Calculated properties

DD-PBE0 on HSE06 geometries run on beta-Si3N4, As dopant on a N site (As_N), charge +1, spin 1/2, on the N site with 3 Si at a mean 1.73 Å, about C3h symmetry, nucleus: N with 3 Si at 1.71 to 1.74 Å, 3.01 Å from the atom with the most spin, mean of 6 alike (remark: this charge is never the stable one) finished: ¹⁴N isotropic hyperfine coupling constant = 2.17 MHz, axial part b of the ¹⁴N hyperfine interaction (A∥ = a_iso + 2b) = 0.76 MHz, ¹⁴N nuclear quadrupole coupling constant = -2.19 MHz, N↑ − N↓ in the atom's Voronoi cell = 0.013 electrons
DD-PBE0 on HSE06 geometries run on w-AlN, complex of an O dopant on a N site and the N vacancy (O_N–V_N), charge +1, spin 1/2, about Cs symmetry, nucleus: N with 4 Al at 1.88 to 1.89 Å, 4.75 Å from the atom with the most spin, mean of 2 alike finished: ¹⁴N isotropic hyperfine coupling constant = 12.1 MHz, axial part b of the ¹⁴N hyperfine interaction (A∥ = a_iso + 2b) = 1.49 MHz, ¹⁴N nuclear quadrupole coupling constant = 0.20 MHz, N↑ − N↓ in the atom's Voronoi cell = 0.033 electrons